{"formula": "orthorhombic KInS", "sg": "Cmcm, #63", "case": "(0 0 1) slab, 6.0 Å slab", "xc": "TM", "remark": "doubtful: it includes the strain energy of another functional's geometry", "surface energy γ [J/m2]": 0.3}
{"formula": "orthorhombic Hf2WIrO8", "sg": "Cmm2, #35", "case": "neutral W(Hf) center (site 1 of 2), supercell size: 24 atoms", "xc": "optPBE-vdW", "electronic density of states near the Fermi level (within about 0.4 eV) [states/eV per atom]": 0.372}
{"formula": "rhombohedral Pt3Ni", "sg": "R-3m, #166", "case": "(11-20) slab, 5.4 Å slab", "xc": "HSE03", "theoretical VBM–CBM gap [eV]": 0.0}
{"formula": "monoclinic YSc2Hf3N6", "sg": "C2/m, #12", "xc": "r²SCAN", "cell volume per atom [Å^3/atom]": 12}
{"formula": "TiBi2", "case": "(101) film, about 9 Å thick, with As for the outermost Bi", "xc": "HSE06", "theoretical VBM–CBM gap [eV]": 0.0}
{"formula": "delafossite CuGaO2", "sg": "R-3m", "case": "V substituting for Ga, 14.3% V", "xc": "PBEsol+SOC", "total magnetic moment per cell [μB]": 1.999, "largest atomic spin magnetic moment [μB]": 1.820, "max. abs. orbital moment on a single atom [μB]": 0.028}
{"formula": "monoclinic SnGe13", "sg": "Cm, #8", "case": "neutral Vac(Ge) center (site 5 of 13), supercell size: 42 atoms", "xc": "GGA-PBEsol", "average outward breathing displacement of the defect's nearest neighbours [angstrom]": -0.413, "maximum host-atom displacement [angstrom]": 0.555}
{"formula": "Al4PAsSb2", "sg": "Amm2", "xc": "PET-OMat-S (machine-learned potential)", "formation energy from the elements [eV atom⁻¹]": -0.3}